First-principles data

* Si(100)-(2×1), with one H on each dimer atom, reaction Si-H* + Ir(acac)3 → Si-Ir(acac)2* + Hacac (ligand exchange on a hydrogen-ended surface), 1.18 nm² cell: r2SCAN+rVV10 (remark: a structure isn't fully relaxed; crowded by its periodic images) ZPE contribution to the saddle-point energy relative to the separated reactants -0.05 eV
* (101) surface of α-cristobalite SiO2 with a single-silanol density of 4.9 nm⁻², etch step (*O)SnF3 + HF(g) + H2O(g) → *OH + H2O(g) + SnF4(g) (HF breaking the last Sn-O back bond, with H2O as the proton's relay; once the site has reacted with 2 HF; Sn in place of the reacting Si atom; the site also has a dative bond to *OH), simulation box with 1.63 nm² in-plane area: r2SCAN+rVV10 (remark: the saddle covers only a later part of the step) vibrational zero-point correction to the saddle-point energy relative to the infinitely separated reactants 0.17 eV
* non-crystalline SiBCN with 8 atom % H (represented by Si28B24N54C8H10), reaction B-N + NH3 → B-NH2 + H-N of one molecule with one B-N bond, local geometry of one bond chosen for a low-lying saddle point: length 1.46 Å, target B attached to 1 N and 2 C, departing N attached to 1 B and 2 Si at 98° and 130° relative to the bond: r2SCAN+rVV10 (remark: the glass is a bond-switching model; this glass's gap and easiest reactions may be those of defects; the attacked bond doesn't fully break) zero-point energy (ZPE) contribution to the transition state energy, referenced to the isolated molecule and the empty glass 0.03 eV, zero-point energy correction to the reaction energy (relative to the free gas and the empty glass) 0.15 eV
* hydrogenated amorphous silicon carbonitride (SiCN:H) with 39% H (modelled as Si36N22C28H54), reaction Si-C + HBr → Si-Br + H-C of one molecule with one Si-C bond, at one 1.87 Å bond picked for a low product, with the attacked Si bonded to 1 H, 1 N and 2 C, and the leaving C to 4 Si at angles of 104°, 108° and 129° to the bond: r2SCAN+rVV10 (remark: the glass is a bond-switching model; the highest of 2 saddles) zero-point energy (ZPE) contribution to the transition state energy, referenced to the isolated molecule and the empty glass -0.04 eV
* amorphous Si52N56H16 (a model of Si-rich SiN:H at 13 at.% H concentration), reaction Si-Si + H2O → Si-OH + H-Si of one molecule with one Si-Si bond, local geometry of one site picked for a low-lying saddle point: 2.26 Å bond from the attacked Si (bound to 3 N, 1 Si) to the leaving Si (bound to 3 N, 1 Si, angles to the bond 96°, 109° and 122°): r2SCAN+rVV10 (remark: the glass is a bond-switching model; the highest of 2 saddles) zero-point energy (ZPE) contribution to the transition state energy, referenced to the isolated molecule and the empty glass -0.04 eV
* H-covered 4H-SiC(000-1) with bilayer steps, apart from the reacting sites, reaction SiH2(g) → SiH2* (addition to dangling bonds; the Si atom bridges the two sites) at two neighbouring atoms of a step's edge (bare Si and bare Si), slab model with a 2.62 nm² lateral cell: r2SCAN+rVV10 (remark: a structure isn't fully relaxed; its electronic state is in doubt; the saddle may be that of another motion) ZPE contribution to the saddle-point energy relative to the separated reactants 0.11 eV
* β-Si3N4(0001) with 6.0 NH2 and 6.0 NH per nm², reaction N-H* + SiHCl3 → N-SiHCl2* + HCl (first ligand exchange), 1.50 nm² cell: r2SCAN+rVV10 ZPE contribution to the saddle-point energy relative to the separated reactants -0.05 eV, ZPE(separated products) − ZPE(separated reactants) -0.12 eV